DFT results

Formula, Case, Method, Remark, Result
ferroelectric orthorhombic HfO2, "Al_Hf-Ta_Hf complex, charge -1, spin 1/2, about C1 symmetry, nucleus: O with 1 Ta at 2.11 Å and 3 Hf at 2.12 to 2.26 Å, 2.11 Å from the atom with the most spin", PBEsol on HSE06 geometries, "the electron may be partly the host's own; the sign means little, as η is near 1", quadrupole coupling eQVzz/h of ¹⁷O -0.92 MHz
m-ZrO2, "Co_Zr center, charge +1, spin 2, about C1 symmetry, nucleus: O with 1 Co at 2.08 Å and 3 Zr at 2.11 to 2.23 Å, 2.08 Å from the atom with the most spin", r²SCAN on HSE06 geometries, "a lower, rearranged state exists; the ground state is unsure", quadrupole coupling eQVzz/h of ¹⁷O -2.17 MHz; net spin on the atom (in its Voronoi cell) 0.108 electrons
α-Al2O3, "Ga_Al-V_O complex, charge -1, spin 1/2, about C1 symmetry, nucleus: O with 4 Al at 1.85 to 2.02 Å, 2.96 Å from the atom with the most spin", r²SCAN on HSE06 geometries, -, quadrupole coupling eQVzz/h of ¹⁷O 2.62 MHz; net spin on the atom (in its Voronoi cell) 0.045 electrons